## Fe₃Ni₄Ga intermetallic [Fmmm]
r2SCAN results
magnetization M: 1.39 μ_B/atom